Simulation summary

MoTlOCl4 (space group C2) by r2SCAN+rVV10 => calculated E$_{gap}$ 0.72 eV
FePdSb (space group P4/nmm) by HSE => calculated E$_{gap}$ 0.00 eV
trigonal InAlPBi (space group P3m1, trigonal), on the lattice of InAlPSb by HSE => calculated E$_{gap}$ 0.00 eV
orthorhombic YZnGa (space group Imm2, orthorhombic), -1% uniaxial strain along [001] by GGA-PBEsol => calculated E$_{gap}$ 0.00 eV
tetragonal AlMo$_{8}$ (space group I4/mmm, tetragonal) by r²SCAN => calculated E$_{gap}$ 0.00 eV
orthorhombic Ti$_{5}$In$_{3}$ (space group Cmmm, orthorhombic), on the lattice of Ti5Mg3 by DFT-LDA => calculated E$_{gap}$ 0.00 eV
trigonal TiSn$_{3}$S$_{7}$Te (space group P3m1, trigonal), -1.2% uniaxial strain along [11-20] by r2SCAN+rVV10 => calculated E$_{gap}$ 0.00 eV
tetragonal RbNa$_{2}$VO$_{4}$ (space group I-42m, tetragonal) by DD-r2SCANH => calculated E$_{gap}$ 7.62 eV
GaAlNBi (space group Pmn21), +1.2% biaxial strain in the (010) plane by HSE06+D3(BJ) => calculated E$_{gap}$ 0.00 eV
hexagonal TmNiGe (space group P6$_{3}$/mmc, hexagonal), on the lattice of TmAuGe by HSE => calculated E$_{gap}$ 0.00 eV
triclinic C$_{18}$H$_{22}$Al$_{2}$O$_{4}$Se$_{2}$ (space group P-1, triclinic), at 4 GPa by r2SCAN+D3(BJ) => calculated E$_{gap}$ 3.59 eV
NbCuNi (space group Pma2) by HISS => calculated E$_{gap}$ 0.00 eV
monoclinic C$_{13}$H$_{11}$Br$_{2}$N$_{2}$Sb (space group Cm, monoclinic), +2% biaxial strain in the (001) plane by HSE => calculated E$_{gap}$ 3.00 eV
CuS (space group R3m) by vdW-DF-cx => calculated E$_{gap}$ 0.00 eV
tetragonal MgCu$_{2}$F$_{8}$ (space group I422, tetragonal) by GGA-PBEsol => calculated E$_{gap}$ 0.84 eV
CuGeBiSe (space group R3m) by r²SCAN => calculated E$_{gap}$ 0.00 eV